Calculated properties

According to HSE06, a Ga vacancy near the interface of Al2SiO5 on GaN(0001) (3.5 Å into the GaN from interface 1, the Ga face, (0001), of GaN against Al2SiO5, at a site bonded to 4 N) (remark: one site in one model; this method missed its lab check) has a defect effective U parameter centered on charge state -1 of 0.34 eV and a defect effective U parameter centered on charge state -2 of 0.54 eV. According to r2SCAN+rVV10, a shorted capacitor of tetragonal (P4mm) BaTiO3 (001) on SrO-ended SrRuO3(001) and under TiN(001) (17 cation planes thick, ending in TiO2, cubic perovskite SrRuO3 and rock-salt TiN strained to fit the film, abrupt single-domain model, polarized away from the top interface, reached by spontaneous reversal from the opposite polarity, at the interface that the polarization points away from) (remark: not checked against measurements; the top electrode is strained by up to 6.1%) has a 2D density of Ti_film–Ti_electrode contact pairs of 25.4 per nm², a minimum separation between Ti atoms of the film and Ti atoms of the electrode of 2.91 angstrom and a mean separation of contacting Ti atoms, one in the film and one in the electrode of 2.95 angstrom. At the rev-vdW-DF2 on r2SCAN+rVV10 geometries level, the reaction As-As + HF → As-F + H-As of one molecule with one As-As bond in As₂Se₃ (amorphous) (one 2.51 Å bond taken as representative, with the attacked As bonded to 2 Se and 1 As and the leaving As bonded to 2 Se and 1 As at angles of 94° and 101° to the bond) (remark: the same calculation in r2SCAN+rVV10 missed its lab check on reaction energies; a learned potential made the glass) shows an energy of reaction from the separated gas molecule and glass, negative when energetically favored of 0.73 eV. At the r2SCAN-D4/SMD//B3LYP-D4 level, Si-C bond rupture in the Si(OH)₃-C₆H₅ model cluster by HF(aq), representing a pristine or plasma-processed low-k film (extra explicit H2O: 3, etchant: 1 mol/L, pathway: direct, no adduct) (remark: this method missed its lab check) shows a Gibbs free energy barrier at 25 °C (largest rise from the reactants or any preceding minimum) of 109.0 kJ/mol and a log10 of the reaction rate per bond in 1/s from the Eyring equation at 25 °C with 1 M etchant of -6.3. According to r2SCAN on HSE06 geometries, a Ge–O defect pair (Ge_Y–Oᵢ) in bixbyite yttria (charge 0, spin 1/2, on the Y site with 6 O at a mean 2.28 Å, about C1 symmetry, nucleus: O with 3 Y at 2.17 to 2.44 Å and 1 O at 2.19 Å, part of the defect and with the most spin) (remark: this charge is never the stable one; in a test radical the isotropic part was over 25% off the all-electron value) has a Fermi contact hyperfine coupling a_iso of ¹⁷O of -91.0 MHz and an A_dip(¹⁷O) (A∥ = A_iso + 2A_dip) of -114 MHz. According to DD-r2SCAN, a Ta substitutional on Hf (Ta_Hf) in HZO [Pc] (spin magnetic moments of 0 and 1 μB in charge states -3 and -4, respectively) (remark: from an extrapolated curve; such values missed their lab check) has a Franck–Condon shift d_FC in charge state -4, from the geometry of charge state -3 of 0.87 eV and a Huang–Rhys factor for lattice relaxation after the charge-state change -3 → -4, evaluated in charge state -4 of 46. According to r2SCAN+rVV10, the etch step (*Si)2(*SiF)SiF + Cl(g) → (*Si)2SiClF + *SiF• (Cl• breaking the Si-Si dimer bond) on Si(100)-(2×1):F with one F on each dimer atom (simulation cell with a 1.18 nm² cross-section parallel to the surface) has a new Si–Cl bond length in the product of 2.06 angstrom. According to harmonic transition-state theory on r2SCAN+rVV10//rev-vdW-DF2, the reaction cyclo[CH(SiCl)CHCHCHCH]* → cyclo[CH(Si)CHCHCHCH]* + Cl* on Si-terminated Mo5Si3(110) (remark: the same calculation in rev-vdW-DF2 missed its lab check on barriers) has a decadic logarithm of the forward rate coefficient in s⁻¹ at 200 °C of 2.0, a decadic logarithm of the forward rate coefficient in s⁻¹ at 300 °C of 3.9, a decadic logarithm of the forward rate coefficient in s⁻¹ at 400 °C of 5.2 and a log10 of the reverse rate constant in s⁻¹ at 300 °C, per site at unit coverages of 1.9. At the r2SCAN with semicore states level, a Ga atom (bonded to 5 O at 1.85 to 2.06 Å) in amorphous Ga-Zn mixed oxide with a molar Ga-to-Zn ratio of 1:2 (no defects, quench #5) (remark: such values missed their lab check; a learned potential made the glass) shows a ⁷¹Ga QCC (C_Q) of 13.1 MHz. According to rev-vdW-DF2//r2SCAN+rVV10, the reaction La(C2H5)2* + Cl* + C2H6(g) → La(C2H5)3* + HCl(g) at a top La atom (originally bonded to 8 Cl) on LaCl₃(101̄0) (simulation cell with a 1.96 nm² cross-section parallel to the surface) (remark: not checked against measurements) has a ΔE_rxn for the ligand-uptake step of 3.22 eV. According to ωB97M-V/SMD//B3LYP-D4, the aqueous cleavage of the Ta-O bond of TaO(OH)2-OTaO(OH)2 (a cluster model of Ta2O5) by water (1 further explicit water, in pure water, hydrolysis) (remark: this method missed its lab check; rough, as its top isn't a saddle; the metal has fewer neighbors than in many solids, so may react far more easily than its film; the metal may hold too few waters; ωB97M-V's barriers on metals are below measured ones; forms with a further bridge, which can be much lower, were left out) has a Gibbs free energy barrier at 25 °C (largest rise from the reactants or any preceding minimum) of 58.1 kJ/mol and a common logarithm of the transition-state theory (TST) rate per bond per second in pure water at 25 °C of 2.6. At the PBEsol at r2SCAN's lattice level, a P–vacancy defect pair (P_Te–v_Te) in zinc telluride [F4̄3m] (charge +1, Cs symmetry, local vibrational mode: the highest of 4, mainly a stretch of Zn-P) shows a harmonic vibrational frequency (64-site supercell, single k-point) of 370 cm⁻¹. According to ωB97M-V//ωB97X-D3(BJ), the gas-phase reaction SiH₂Cl₂ + CH₃SH → SiH₂ClSCH₃ + HCl has a 298 K reaction enthalpy of 32.3 kJ/mol, a ΔG of reaction at 100 °C and 1 bar of 36.1 kJ/mol, a ΔG of reaction at 200 °C and 1 bar of 37.3 kJ/mol, a ΔG of reaction at 300 °C and 1 bar of 38.4 kJ/mol and a ΔG of reaction at 400 °C and 1 bar of 39.5 kJ/mol. At the optB88-vdW//rev-vdW-DF2 level, the elementary step H₂O* → OH* + H* on PF₃-covered Ir(111) with 2.9 preadsorbed PF₃ per nm² (1.03 nm² of surface per periodic cell) (remark: the same calculation in rev-vdW-DF2 missed its lab check on clean surfaces' barriers; any barrier to entering the layer is left out) shows an apparent activation energy relative to the gas-phase reactant of 0.27 eV. According to HSE06 on r2SCAN geometries, an O atom (bonded to 2 In and 1 Ga; 2.77 Å from the defect) at interstitial H (charge -1; as H on metal; nearest metals Ga at 1.8 Å, In at 1.9 Å, Ga at 2.2 Å, Ga at 3.2 Å and Ga at 3.3 Å) in a-In–Ga–Zn–O with cation ratio In:Ga:Zn = 1:4:1 (remark: such values missed their lab check; a learned potential made the glass; usually not the lowest form at this charge; includes a lasting rearrangement of the glass) has a C_Q (e²qQ/h) of ¹⁷O of 5.77 MHz. At the r2SCAN+rVV10 level, Al at the coincidence interface of Ir(111) with two sheets of graphene (substituting on the most open Ir site, one solute atom per 0.83 nm², matched at 13:16 surface cells, rotated by 13.9°, graphene strained by -0.5% and -0.5%) (remark: not checked against measurements; an idealized interface, with no sites tried inside the graphene) shows a segregation energy relative to a substitutional site in bulk Ir (negative = favorable segregation) of -0.46 eV. At the r2SCAN on HSE06 geometries level, a Mn substitutional on Zn (Mn_Zn) in wurtzite zinc oxide (charge 0, spin 5/2, about C3v symmetry, nucleus: O with 3 Zn at 1.96 to 1.97 Å and 1 Mn at 2.03 Å, 2.03 Å from the atom with the most spin, mean of 3 alike) shows a C_Q(¹⁷O) of 1.34 MHz and a site spin magnetisation (Voronoi-cell integration) of 0.084 electrons. At the LDA level, Pca2₁ Hf₀.₅Zr₀.₅O₂ with 12.5% Pr on cation sites, compensated by vacancies on 3.12% of O sites (zero external stress, random alloy modelled by one Hf₁₄Zr₁₄Pr₄O₆₂ SQS) (remark: not checked against measurements; 4f levels left out) shows a calculated band gap (counting any defect levels) of 3.64 eV. According to HSE06, a Mn substitutional on Sn (Mn_Sn) in tetragonal rutile tin dioxide (charge 0, spin 3/2, about D2h symmetry, nucleus: O with 1 Mn at 1.94 Å and 2 Sn at 2.08 to 2.09 Å, 1.94 Å from the atom with the most spin, mean of 4 alike) has a ¹⁷O HFC principal value A_ii (lowest in magnitude) of -0.21 MHz, a ¹⁷O principal hyperfine coupling constant (middle by magnitude) of -4.66 MHz, a ¹⁷O A-tensor eigenvalue of largest magnitude of 8.11 MHz and a core-polarization contribution to the ¹⁷O isotropic hyperfine coupling constant of -1.10 MHz. At the r2SCAN+rVV10 level, the reaction O-AlH2(NMe3)* + H2O → O-AlH(OH)(NMe3)* + H2 (co-reactant's ligand exchange; following O-H* + AlH3(NMe3) → O-AlH2(NMe3)* + H2; the grafted Al is bonded to one O and one OH of the surface) on hydroxylated α-Al₂O₃(0001) slab carrying 15.3 bridging OH groups per square nanometre (calculated in a cell of 1.37 square nanometers) shows a new Al-O bond length in the product of 1.85 angstrom. At the binary-encounter-Bethe (BEB) theory on G0W0 levels//ωB97X-D3(BJ) level, gaseous Mo(O)HCl (name: chlorohydridooxomolybdenum) (remark: not checked against measurements) shows an electron-impact total ionization cross section (TICS) at 10 eV of 0.0108 Å², an electron-impact total ionization cross section (TICS) at 12 eV of 0.263 Å², an electron-impact total ionization cross section (TICS) at 15 eV of 1.51 Å², an electron-impact total ionization cross section (TICS) at 20 eV of 3.97 Å², an electron-impact total ionization cross section (TICS) at 30 eV of 7.08 Å² and an electron-impact total ionization cross section (TICS) at 50 eV of 9.53 Å². At the r2SCAN with semicore states level, an O atom (bonded to 1 In, 1 Ga and 2 Zn at 1.92 to 2.15 Å) in a-In–Ga–Zn–O with cation ratio In:Ga:Zn = 5:1:6 (no defects, quench #6) (remark: such values missed their lab check; a learned potential made the glass) shows a C_Q (e²qQ/h) of ¹⁷O of -2.15 MHz. At the PBEsol level, the band of the symmetric N-H stretch of NH2 bonded to Hf (one mode per cell) at the reacting site before the step N-Hf(NH2)(NEtMe)2* + NH3 → N-Hf(NH2)2(NEtMe)* + HNEtMe (earlier: Hf(NEtMe)4 binds at N-H and loses NEtMe as HNEtMe, then NH3 replaces the grafted group's NEtMe with NH2, releasing HNEtMe) on β-Si3N4(0001) with 6.0 NH2 and 6.0 NH per nm² (1.5 nm² cell) (remark: such values missed their lab check in r2SCAN+rVV10) shows a wave number (harmonic) of 3398 cm⁻¹. At the HSE06 ΔSCF on r2SCAN+rVV10 geometries level, a Si atom (bonded to 2 N and 2 C) of intact adsorbed SiMe2(NMe2)2 on β-Ga₂O₃ (010) surface without adsorbates (at a coverage of 0.73/nm²) (remark: not checked against measurements; the surface is metastable, as it has a lower form; at best metastable, as a reacted form is lower) shows a Si 2p3/2 core-level shift (CLS) referenced to Si with 2 N and 2 C bonded neighbours in an isolated SiMe2(NMe2)2 molecule of 2.16 eV. According to r2SCAN, vacancy-assisted Ti migration in hafnium diboride [P6/mmm] (substitutional on the Hf site, paired with V_Hf) has a QTAIM (Bader) net atomic charge of Ti at the saddle point of 1.34 e, a Ti magnetic moment at the saddle point of 0 μ_B, a transition-state relaxation volume of 0.1 Å³, a shortest Ti-B interatomic distance at the saddle point of 2.38 angstrom and a shortest Ti-Hf interatomic distance at the saddle point of 2.63 angstrom. According to rev-vdW-DF2, the band of the O-H stretch of weakly hydrogen-bonded OH bonded to Si (the higher in wavenumber of 2 such; 2 modes per cell) at the reacting site before the step O-H* + SiMe3(NC4H8) → O-SiMe2(NC4H8)* + CH4 on low-cristobalite SiO₂(101) (single-silanol coverage: 4.9 nm⁻²) (cell covering 1.6 square nanometres) (remark: such values missed their lab check in r2SCAN+rVV10) has a harmonic freq. (intensity-weighted avg.) of 3622 cm⁻¹. At the PBEsol ΔSCF on HSE06 geometries level, a Si atom (bonded to 3 O at 1.60 to 1.61 Å and 1 N at 1.73 Å; bonded to the added O; 0.8 Å into the amorphous SiO2 from the interface) at an N dangling bond (backed by two Si) with O in place of the N (charge 0; 0.1 Å into the amorphous SiO2 from the interface) in a stack of nitrided SiO₂/Si(110) (remark: atoms' shifts narrowly missed their lab check; one small model of the interface; the frozen core made Si's shifts 12% too large in test molecules) shows a Si 2p chemical shift relative to the same atom in the absence of the defect of 0.33 eV, a Si 2p initial-state shift referenced to the same atom without the defect of 0.24 eV and a Si 2p ΔBE, final-state part (with defect minus without, same atom) of 0.09 eV. At the HSE06 ΔSCF on r2SCAN geometries level, an O atom (neighbours Ga at 1.84 Å (which has 5 O), In at 2.09 Å (4 O), In at 2.17 Å (5 O); 2.44 Å from the defect) at an O vacancy holding two H (charge 0; as two H on metals; the missing O was bonded to 2 In and 1 Ga; nearest metals Ga at 1.9 Å, In at 2.0 Å, In at 2.1 Å, In at 3.4 Å and In at 3.8 Å) in amorphous In-Ga mixed oxide with a molar In-to-Ga ratio of 2:1 (remark: not checked against measurements; a learned potential made the glass; the structure isn't a minimum in HSE06; includes a lasting rearrangement of the glass) shows an O 1s binding energy relative to the average for oxygen in the defect-free film of -0.19 eV. According to harmonic transition-state theory on RPBE//rev-vdW-DF2, the reaction SiH3N(CH3)2* → SiH2N(CH3)2* + H* on Si-terminated C54-TiSi2(111) precovered with 3.9 (Cp) per nm² (1.82 nm² cell) (remark: the layer has a lower arrangement that the search missed; getting through the layer probably has a higher barrier; may be too fast, as any rise to the separated fragments isn't counted) has a log10 of the reactive sticking coefficient at 300 °C, neglecting site blocking by the layer of -22.3. According to HSE06, a Si–vacancy defect pair (Si_C–v_C) in carbon [Fd3̄m] (charge +1, spin 1/2, about C2h symmetry, nucleus: Si with 6 C at 1.98 to 2.00 Å, part of the defect, 1.98 Å from the atom with the most spin) (remark: the isotropic part lacks core polarization) has a ²⁹Si HFC A_xx (principal value of smallest magnitude) of 101 MHz, a ²⁹Si hyperfine parameter A_2 (principal values ordered by magnitude) of 104 MHz and a largest-magnitude principal value of the ²⁹Si hyperfine tensor of 109 MHz. According to r2SCAN-D4//rev-vdW-DF2, solid Sr(C11H14F6NO3)2 (C11H14F6NO3 has SMILES CCOCCOCCN=C(C=C([O-])C(F)(F)F)C(F)(F)F) (molecular crystal, space group P21, 4 formula units per primitive cell, hypothetical, built from the Ba analogue's crystal structure with Ba swapped out) (remark: the same calculation in rev-vdW-DF2 missed its lab check on differences between like compounds) has a sublimation energy at 0 K without ZPE of 153.9 kJ/mol, a sublimation enthalpy at 298 K, estimated as the static lattice energy magnitude minus 2RT of 148.9 kJ/mol and a D4 dispersion correction to the static sublimation energy of 96.9 kJ/mol. At the B3LYP-D4/C-PCM level, the second transition state in the aqueous cleavage of the In-Sb bond of In(OH)2(H2O)-SbH2 (a cluster model of InSb) by water (3 further explicit waters, in pure water, hydrolysis; at this point: H transfer) shows an In–Sb(leaving group) distance of 4.604 angstrom and an imaginary frequency magnitude of 1230 cm⁻¹.